Calculated properties

## Sc2TeSe2 [Immm]
r²SCAN results
rms deviation of scandium atoms from their equilibrium positions along one axis at 0 K: 4.8 pm
rms deviation of scandium atoms from their equilibrium positions along one axis at 300 K: 9.5 pm
rms deviation of selenium atoms from their equilibrium positions along one axis at 0 K: 4.2 pm
rms deviation of selenium atoms from their equilibrium positions along one axis at 300 K: 9.2 pm
rms deviation of tellurium atoms from their equilibrium positions along one axis at 0 K: 4.5 pm
rms deviation of tellurium atoms from their equilibrium positions along one axis at 300 K: 13.6 pm